Q: What does HSE06 at r2SCAN's lattice give for a missing oxygen atom neighboring interstitial hydrogen in anatase (TiO2) (charge +1, C2v symmetry, local vibrational mode: the highest of 2) (remark: the H fills the vacancy)?
A: The harmonic wavenumber (72-site cell, one k-point) is 1281 cm-1.